Simulation summary

r²SCAN run on beta-Si3N4 (space group P63/m), Al on Si's site next to Hf on Si's site (remark: some electrons of Al_Si–Hf_Si(-3) may be the host's own; some electrons of Hf_Si(-2) may be the host's own) finished: binding energy of the complex (Al_{Si}[-] + Hf_{Si}[2-] -> (Al_{Si}-Hf_{Si})[3-], > 0 is attractive) = -0.83 eV
PBE0 run on α-quartz silica (space group P3_221), Hf replacing Si neighboring a vacant O site (remark: Hf_Si–v_O(+2) may not be converged) finished: binding energy of the complex (Hf_{Si}[0] + Va_{O}[2+] -> (Hf_{Si}-Va_{O})[2+], > 0 is attractive) = 1.61 eV
r²SCAN run on rutile tin dioxide, Al replacing Sn neighboring Nb replacing Sn finished: binding energy of the complex (Al_{Sn}[-] + Nb_{Sn}[+] -> (Al_{Sn}-Nb_{Sn})[0], > 0 is attractive) = 0.51 eV
HSE run on HfO2 (space group Pca21), F on O's site next to Mg on Hf's site (remark: the host may rearrange around F_O–Mg_Hf(+2); a lower state of F_O–Mg_Hf(+2) may be missing; the host may rearrange around Mg_Hf(+1)) finished: binding energy of the complex (Fermi level at the host's own trapped hole's level, > 0 is attractive) = 0.43 eV
r²SCAN run on zincblende Si0.5Ge0.5, silicon divacancy, ordered alloy phase (remark: v_Si–v_Si(+1) can rearrange into a lower defect; v_Si–v_Si can rearrange into a lower defect) finished: binding energy of the complex (Va_{Si}[0] + Va_{Si}[+] -> (Va_{Si}-Va_{Si})[+], > 0 is attractive) = 0.68 eV
r²SCAN run on monoclinic ordered Hf0.5Zr0.5O2 (space group Pc), N replacing O neighboring a vacant O site, ordered alloy phase (remark: a level of N_O–v_O may be missing) finished: binding energy of the complex (N_{O}[+] + Va_{O}[2+] -> (N_{O}-Va_{O})[3+], > 0 is attractive) = 0.70 eV, binding energy of the complex (N_{O}[-] + Va_{O}[2+] -> (N_{O}-Va_{O})[+], > 0 is attractive) = 0.67 eV, binding energy of the complex (N_{O}[-] + Va_{O}[+] -> (N_{O}-Va_{O})[0], > 0 is attractive) = 0.40 eV, binding energy of the complex (N_{O}[-] + Va_{O}[0] -> (N_{O}-Va_{O})[-], > 0 is attractive) = 0.17 eV, binding energy of the complex (N_{O}[-] + Va_{O}[-] -> (N_{O}-Va_{O})[2-], > 0 is attractive) = -0.03 eV, binding energy of the complex (N_{O}[-] + Va_{O}[2-] -> (N_{O}-Va_{O})[3-], > 0 is attractive) = -0.12 eV
HSE run on α-Al2O3 (space group R-3c), Zn on Al's site next to Zn on Al's site finished: binding energy of the complex (Fermi energy at the valence band edge, > 0 is attractive) = -0.10 eV, binding energy of the complex (Fermi energy at mid-gap, > 0 is attractive) = -0.46 eV, binding energy of the complex (Fermi energy at the conduction band edge, > 0 is attractive) = -0.46 eV, binding energy of the complex (neutral defects, > 0 is attractive) = 0.24 eV
HSE run on 4H-silicon carbide, S replacing C neighboring a C interstitial (remark: S_C–C_i(0) has rearranged away from the named sites) finished: binding energy of the complex (S_{C}[+] + C_{i}[-] -> (S_{C}-C_{i})[0], > 0 is attractive) = 2.69 eV